Computed values

- arsenic triselenide (space group C2/m, No. 12), arsenic-site rhenium (ReAs), 4i lattice site, nearest-neighbour shell of 6 Se atoms, mean separation 2.68 Å: DD-RSH-CAM distance from the Re atom to its nearest neighbour, As (charge -2) 2.39 Å, displacement of the Re atom from the lattice site (charge -2) 0.57 Å